First-principles data

Formula, Space group, Method, Remark, Highest-frequency Γ mode without LO–TO splitting [1/cm]
TiRuRhZn, F-43m, PET-OMat-S (machine-learned potential), without LO-TO splitting, 209
Co2Pt4CuAl, "Cm, no. 8", PET-OMat-S (machine-learned potential), without LO-TO splitting, 331